DFT results

* individual Sn adatom on the Ru(0001) slab with all fcc sites occupied by H atoms: RPBE (remark: the same calculation in r2SCAN+rVV10 missed its lab check on metal adatoms) adsorption energy from the free atom (negative if bound) -2.790 eV